DFT results

Task: estimate the r2SCAN result for CaFeSb2 (P4/nmm).
Answer: net spin moment 0.00 Bohr magnetons per atom

Q: What does r2SCAN give for orthorhombic YGe₂VTe₆ (Fdd2, No. 43)?
A: The net spin moment is 0.00 Bohr magnetons per atom.

Q: What does r2SCAN+U give for hexagonal KMnP₃O₉ (P6̄c2, No. 188)?
A: The net spin moment is 0.00 Bohr magnetons per atom.

Task: estimate the r2SCAN+rVV10 result for monoclinic Rb₂ZrSb₂Te₆ (C2/m, No. 12).
Answer: net spin moment 0.00 Bohr magnetons per atom

Task: estimate the r2SCAN+rVV10 result for hexagonal intermetallic CsMgBi (P6₃/mmc, No. 194).
Answer: net spin moment 0.00 Bohr magnetons per atom

Q: What does HSE06+D3 give for monoclinic As₂Te₃ (arsenic telluride) (P2₁/c, No. 14)?
A: The net spin moment is 0.00 Bohr magnetons per atom.

Task: estimate the r2SCAN result for cubic cerium titanium nitride (CeTi₇N₈) (Fm3̄m, No. 225).
Answer: net spin moment 0.00 Bohr magnetons per atom

Task: estimate the PBEsol result for trigonal YTiNb₂₆V₂₆C₅₄ (P3̄m1, No. 164).
Answer: net spin moment 0.00 Bohr magnetons per atom

Task: estimate the r2SCAN result for Sr3Ta2O8 (C2/c).
Answer: net spin moment 0.00 Bohr magnetons per atom

Task: estimate the r2SCAN result for tetragonal barium zirconium phosphide (BaZrP₂) (I4/mcm, No. 140).
Answer: net spin moment 0.00 Bohr magnetons per atom

Task: estimate the r2SCAN result for triclinic zirconium oxide (Zr₁₂O₂₃) (P1, No. 1).
Answer: net spin moment 0.00 Bohr magnetons per atom

Task: estimate the r2SCAN result for MgHf3N4 (I4/mmm).
Answer: net spin moment 0.00 Bohr magnetons per atom

Q: What does r2SCAN give for orthorhombic scandium gallium telluride (ScGaTe₃) (Pnma, No. 62)?
A: The net spin moment is 0.00 Bohr magnetons per atom.

Q: What does r2SCAN+rVV10 give for orthorhombic intermetallic Ba₂SrLa₅Ga₁₂ (Pmm2, No. 25)?
A: The net spin moment is 0.00 Bohr magnetons per atom.

Task: estimate the HSE06 result for tetragonal HgZnGe₂P₄ (I4̄2m, No. 121).
Answer: net spin moment 0.00 Bohr magnetons per atom

Q: What does r2SCAN+rVV10 give for monoclinic Li₂TeO₄ (lithium tellurate) (C2/c, No. 15)?
A: The net spin moment is 0.00 Bohr magnetons per atom.